{"compound": "YAl2Cu3O6", "space_group": "C2/m", "method": "PBEsol", "remark": "doubtful", "hole effective mass (harmonic mean over directions) [m0]": 2.679}
{"compound": "orthorhombic O₁₀Sn₃Ti₂", "space_group": "Cmmm, no. 65", "method": "PBE", "hole effective mass (harmonic mean over directions) [m0]": 1.706, "Hill-averaged shear modulus GH [GPa]": 93.49, "Hill-averaged Young's modulus [GPa]": 240.3, "relative energy E_rel (reference: Cmm2 ordering) [meV per atom]": -3.809, "Poisson's ratio (Voigt–Reuss–Hill average)": 0.285}
{"compound": "NaLaZr2O6", "space_group": "Amm2", "method": "PBE", "hole effective mass (harmonic mean over directions) [m0]": 1.485}
{"compound": "alpha-Si3N4", "space_group": "P31c", "system": "-1% biaxial strain in the (11-20) plane", "method": "PBEsol", "remark": "doubtful", "hole effective mass (harmonic mean over directions) [m0]": 1.329}
{"compound": "trigonal GeO₄Si", "space_group": "P-3m1, no. 164", "method": "PBE", "remark": "doubtful", "hole effective mass (harmonic mean over directions) [m0]": 1.966}
{"compound": "MgSnS2", "system": "sheet, +1% uniaxial strain along a shortest lattice vector", "method": "r²SCAN", "remark": "doubtful", "hole effective mass (harmonic mean over directions) [m0]": 1.518}
{"compound": "InPO4", "space_group": "P3121", "method": "PBEsol", "remark": "doubtful", "hole effective mass (harmonic mean over directions) [m0]": 3.999}
{"compound": "rhombohedral LaLu₂O₆Y", "space_group": "R32, no. 155", "method": "vdW-DF-C09", "hole effective mass (harmonic mean over directions) [m0]": 0.876}